Q: What does r2SCAN+rVV10 give for KSn3As3 [Pnma]?
A: The theoretical Kane energy E_P of the lowest direct interband transition is 0.00 eV.

Q: What does DFT (r2SCAN) give for orthorhombic Al2As2Cs2O7 [Imm2]?
A: The volume per atom is 18.9 Å³/atom.

Q: What does DFT (r2SCAN) give for rhombohedral Ge2I2Te [R3m]?
A: The ε_∞ is 11.49.

Q: What does r2SCAN+rVV10 give for Na2Ba2TeF4 [Cmmm]?
A: The formation energy is -3.17 eV atom⁻¹.

Task: estimate the HSE06+D3 result for LiPS2 [C2/c].
Answer: formation energy with respect to competing phases 70 meV atom⁻¹

Task: estimate the DFT (r2SCAN) result for Th2ZnSi3 [Imm2].
Answer: volume per atom 20.8 Å³/atom

Task: estimate the DFT (r2SCAN) result for orthorhombic AuSiYb [Imm2].
Answer: density 11.29 g/cc, formation energy with respect to competing phases -13 meV atom⁻¹, cohesive energy 4.19 eV atom⁻¹ and density of states at the Fermi level 0.52 per eV per atom

Q: What does DFT (r2SCAN) give for rhombohedral GaLuS2 [R3m]?
A: The density is 5.47 g/cc, the formation energy with respect to competing phases is 190 meV atom⁻¹ and the cohesive energy is 4.73 eV atom⁻¹.

Task: estimate the r2SCAN+rVV10 result for rhombohedral Cl3Rb [R-3m].
Answer: magnetic moment per atom 0.00 μ_B/atom

Q: What does r2SCAN, from the optical spectrum give for Y2TeSe3 [Imm2] (wavelength: 633, thickness: 10)?
A: The free-carrier plasma frequency ω_p is 3.79 eV.

Task: estimate the r2SCAN+rVV10 result for Pb2CdO2I2 [C2/m].
Answer: min ω_opt(Γ) 49 cm^-1, highest zone-centre vibrational frequency including the LO shift 465 cm^-1 and minimum principal static dielectric constant ε_s,min 9.19

Task: estimate the a calculation of effective masses (r2SCAN on HSE06+D3's structure, without spin-orbit coupling) result for orthorhombic AgBaTe3Y [Cmcm].
Answer: average effective mass of holes 0.39 m₀, DOS effective mass of electrons m_de 0.70 m₀, electron effective mass in the lightest direction 0.33 m₀, largest principal value of the conduction-band effective mass tensor 1.05 m₀, energy separation to the next conduction band at the CBM 0.49 eV and hole DOS mass 0.43 m₀